Simulation summary

Formula & Symmetry & Theory & Result \\
\hline
rhombohedral Sr₂NiRh & R3m, No. 160 & r2SCAN+rVV10 & average partial charge on strontium by Bader partitioning 0.96 e; average partial charge on nickel by Bader partitioning -0.64 e; average partial charge on rhodium by Bader partitioning -1.28 e \\
AgSn4Se8 & R-3m & r2SCAN+rVV10 & E_form -0.41 eV/atom \\